Simulation summary

crystal & symmetry & functional & volume per atom [Å³ per atom] \\
\hline
C24H24B2O6 & P-1 & r2SCAN+rVV10 & 8.8 \\